Crystal, Space group, Case, Method, Remark, Electron affinity [eV]
CsLiCrO4, F-43m, "(110) surface, 5.8 Å film", PBE0, doubtful, 1.8